* ordered Ga0.75Al0.25P in P-43m, point defect Nb(Al), an ordered alloy: DD-RSH-CAM nearest-neighbour distance dNN of Nb (neighbour: P), charge -1 2.44 Å, off-center displacement of Nb (charge state -1) 0.14 Å